Within r2SCAN+U, MnLi3Na3Cl8 (space group R-3m) is found to have a distance to the next valence band of its spin of 0.09 eV.
Co3Ir (space group I4/mmm) was studied in r²SCAN, where its bulk over shear modulus equals 2.14, its longitudinal sound speed equals 5.42 km/s, its transverse sound speed equals 2.91 km/s, its mean sound speed equals 3.25 km/s, its Debye temperature equals 422 K and its minimum lattice thermal conductivity equals 1.2 W/(m K).
CuNiBa2Sb2 (space group P-6m2) was studied in r2SCAN+rVV10, where its interband ε2 (0.5 eV) equals 15, its interband ε2 (0.75 eV) equals 24, its interband ε2 (1 eV) equals 6.1, its interband ε2 (1.25 eV) equals 5.9, its interband ε2 (1.5 eV) equals 9.1 and its interband ε2 (2 eV) equals 9.5.
Cu9LaSr2 (space group R-3m) was studied in r²SCAN, where its unscreened plasma energy of free electrons equals 3.45 eV, its least unscreened plasma energy over polarisations equals 3.36 eV, its lowest plasmon equals 10.76 eV, its plasmonic quality −ε1/ε2 at 633 nm equals 0.60, its sunlight absorbed by an opaque piece equals 34 % and its daylight through a 10 nm film equals 35 %.